Task: estimate the r2SCAN result for Sb substituting for Ge (9-fold site) in FeCo2Ge2 in Pmma (12.5% Sb).
Answer: N(E) within ~0.4 eV of EF 0.607 states/eV per atom, spin polarization P close to the Fermi level -32.43 %, net magnetic moment of the simulation cell (spin only) 15.24 μ_B and maximum local spin moment 2.805 μ_B

Task: estimate the PBEsol result for a neutral interstitial H atom in Sr2FeTaO6 in Fm-3m, no. 225 (30-atom supercell) (remark: not the ground state; doubtful: the moment doesn't fit the electron count, so bands are partly filled on this k-mesh).
Answer: N(E) within ~0.4 eV of EF 0.201 states/eV per atom, spin polarization P close to the Fermi level -24.26 %, net magnetic moment of the simulation cell (spin only) 13.84 μ_B and maximum local spin moment 3.840 μ_B

Task: estimate the PBEsol result for Sb substituting for Al in Pt2CuAl in P4/mmm (1 in 8).
Answer: N(E) within ~0.4 eV of EF 0.231 states/eV per atom

Q: What does AM05 give for Al-site Cd in NbCo3Al2 in P4/mmm, no. 123 (substitution level 1/8)?
A: The N(E) within ~0.4 eV of EF is 0.740 states/eV per atom.

Task: estimate the MVS result for a neutral Sc antisite on the Hf site (site 1 of 3) in ScHf5N6 in C2/m, no. 12 (36-atom supercell).
Answer: N(E) within ~0.4 eV of EF 0.273 states/eV per atom

Q: What does GFN1-xTB (tight binding) give for Ge5Si4C in Cm, no. 8?
A: The N(E) within ~0.4 eV of EF is 0.104 states/eV per atom.

Task: estimate the r2SCAN+D3(BJ)-ATM result for a neutral vacancy on the Pd sublattice in Rh2PdZn9 in P4/mmm, no. 123 (48-atom supercell).
Answer: N(E) within ~0.4 eV of EF 0.342 states/eV per atom

Q: What does r2SCAN+SOC give for Ti-site Sn (next to 2 C and 4 N) in TiHfCN in Pmm2, no. 25 (substitution level 1/8)?
A: The N(E) within ~0.4 eV of EF is 0.275 states/eV per atom.